Within HSE06 hybrid DFT, Ti4Ni2O (Fd-3m, cubic) is found to have a formation energy of -1.13 eV atom⁻¹.
Within PET-MAD-S 1.6 (machine-learned potential), Mo3WSb6 (Cm) is found to have a formation energy of 0.11 eV atom⁻¹.
Within SCAN+rVV10, Ag2HgBr4 (I-4, tetragonal) is found to have a formation energy of -0.55 eV atom⁻¹.
ZrNb3Ta2Au4 (Amm2) was studied in r2SCAN+SOC (remark: doubtful: it includes the strain energy of another functional's geometry), where its formation energy equals -0.25 eV atom⁻¹.
Mn3Ga4 (R-3m, rhombohedral) was studied in r2SCAN meta-GGA (remark: doubtful: it includes the strain energy of another functional's geometry), where its formation energy equals -0.12 eV atom⁻¹.
Pb2Sn2SeTe3 (R3m) was studied in HSE06 hybrid DFT, where its formation energy equals -0.40 eV atom⁻¹.
Within r2SCAN meta-GGA, CsAsH (C2/m) is found to have a formation energy of -0.42 eV atom⁻¹.
Within SCAN+rVV10, CrPt12Pd3 (P4/mmm, tetragonal) (remark: doubtful: it includes the strain energy of another functional's geometry) is found to have a formation energy of -0.13 eV atom⁻¹.
Within DFT (PBEsol), VIrCoAl (F-43m) is found to have a formation energy of -0.55 eV atom⁻¹.
Cs2PdSe2 (Pbam, orthorhombic) was studied in DFT (PBEsol), where its formation energy equals -0.90 eV atom⁻¹.
Ca4Ag4Te4I3Cl (Cm) was studied in DFT-LDA (remark: doubtful: it includes the strain energy of another functional's geometry), where its formation energy equals -1.25 eV atom⁻¹.
ordered CdSe0.6Te0.4 (R3m, rhombohedral) was studied in r2SCAN meta-GGA, where its formation energy equals -0.67 eV atom⁻¹.